Calculated properties

Within r2SCAN, Ti3Nb2Ir (Cmmm, orthorhombic) is found to have a N(E_F) including spin-orbit coupling of 1.03 per eV per atom and an atomization energy per atom with SOC of 5.87 eV per atom.
Ca3HfNb3N8 (R-3m, rhombohedral) was studied in r2SCAN, where its N(E_F) including spin-orbit coupling equals 0.16 per eV per atom and its atomization energy per atom with SOC equals 6.02 eV per atom.
Within r2SCAN, Sr2RuIrIn4 (Amm2) is found to have a N(E_F) including spin-orbit coupling of 0.57 per eV per atom.
Sc6Os7Al16 (Fm-3m, cubic) was studied in r2SCAN, where its N(E_F) including spin-orbit coupling equals 0.55 per eV per atom and its atomization energy per atom with SOC equals 5.34 eV per atom.
Li2La2Sb2O (I4/mmm, tetragonal) was studied in r2SCAN, where its N(E_F) including spin-orbit coupling equals 0.009 per eV per atom.
Ti2MnFePt2Al2 (P-4m2, tetragonal) was studied in r2SCAN, where its N(E_F) including spin-orbit coupling equals 0.18 per eV per atom and its atomization energy per atom with SOC equals 5.06 eV per atom.
Within r2SCAN+rVV10, Y4SbPTe2 (P2/m, monoclinic) is found to have a N(E_F) including spin-orbit coupling of 0.40 per eV per atom.
Within r2SCAN, Zr2IrCu (Fm-3m) is found to have a N(E_F) including spin-orbit coupling of 0.82 per eV per atom and an atomization energy per atom with SOC of 5.92 eV per atom.
Within r2SCAN, La3Pd3Pt (Imm2, orthorhombic) is found to have a N(E_F) including spin-orbit coupling of 0.63 per eV per atom.
Pd7Pt (Fm-3m, cubic) was studied in r2SCAN, where its N(E_F) including spin-orbit coupling equals 1.65 per eV per atom.
Within r2SCAN, Hf3Nb2Ir3 (P63/mcm, hexagonal) is found to have a N(E_F) including spin-orbit coupling of 0.85 per eV per atom and an atomization energy per atom with SOC of 7.05 eV per atom.
Within r2SCAN, Ba2Pd4PtSn3 (P-4m2, tetragonal) is found to have a N(E_F) including spin-orbit coupling of 0.63 per eV per atom.
TaMoNi14 (P4/mmm, tetragonal) was studied in r2SCAN, where its N(E_F) including spin-orbit coupling equals 0.97 per eV per atom.
U3Ni4Si4 (Immm, orthorhombic) was studied in r2SCAN, where its N(E_F) including spin-orbit coupling equals 1.06 per eV per atom.
SrBi2ScO6 (R3) was studied in r2SCAN, where its N(E_F) including spin-orbit coupling equals 0.07 per eV per atom.
BaPt5Ge3 (Cmcm) was studied in r2SCAN, where its N(E_F) including spin-orbit coupling equals 0.39 per eV per atom.
Ba3PtIn3 (C2/m, monoclinic) was studied in r2SCAN, where its N(E_F) including spin-orbit coupling equals 0.74 per eV per atom.
Within r2SCAN, Ba4SrIr (C2/c) is found to have a N(E_F) including spin-orbit coupling of 0.87 per eV per atom.
SrSnBi4 (C2/m, monoclinic) was studied in r2SCAN+rVV10, where its N(E_F) including spin-orbit coupling equals 0.38 per eV per atom.
WFeP8 (P-31c, trigonal) was studied in r2SCAN, where its N(E_F) including spin-orbit coupling equals 0.16 per eV per atom and its atomization energy per atom with SOC equals 4.18 eV per atom.
Within r2SCAN, Ti6TaSn3 (P21/m, monoclinic) is found to have a N(E_F) including spin-orbit coupling of 0.68 per eV per atom.
Within r2SCAN, Y2CoPt (Amm2) is found to have a N(E_F) including spin-orbit coupling of 0.71 per eV per atom and an atomization energy per atom with SOC of 5.15 eV per atom.
Mg2Co3Sn (R-3m, rhombohedral) was studied in r2SCAN, where its N(E_F) including spin-orbit coupling equals 0.39 per eV per atom.
Sc2BiS (R-3m, rhombohedral) was studied in r2SCAN, where its N(E_F) including spin-orbit coupling equals 0.54 per eV per atom.
Within r2SCAN, Nb4Re (R-3m, rhombohedral) is found to have a N(E_F) including spin-orbit coupling of 0.76 per eV per atom.
Within r2SCAN+rVV10, La3CBi (Pm-3m, cubic) is found to have a N(E_F) including spin-orbit coupling of 0.73 per eV per atom.
Sc2NiAu3 (P4mm) was studied in r2SCAN, where its N(E_F) including spin-orbit coupling equals 0.48 per eV per atom.
MgInGaSn (F-43m, cubic) was studied in r2SCAN, where its N(E_F) including spin-orbit coupling equals 0.29 per eV per atom.
Within r2SCAN, LaPt2CuGa (I-4m2) is found to have a N(E_F) including spin-orbit coupling of 0.45 per eV per atom.
Within r2SCAN, Sc2PtAlS (P4/nmm) is found to have a N(E_F) including spin-orbit coupling of 0.54 per eV per atom and an atomization energy per atom with SOC of 5.43 eV per atom.
TlAgBiBr6 (P-31c) was studied in r2SCAN+rVV10, where its N(E_F) including spin-orbit coupling equals 0.60 per eV per atom.
BaIr2Al9 (P6/mmm, hexagonal) was studied in r2SCAN, where its N(E_F) including spin-orbit coupling equals 0.12 per eV per atom.